{"compound": "Ba3Hf3As2P4", "space_group": "P-1", "method": "LDA", "remark": "doubtful: it includes the strain energy of another functional's geometry", "formation energy referenced to the R-3m phases of BaHfAs2 and BaHfP2 [meV atom⁻¹]": 1.998}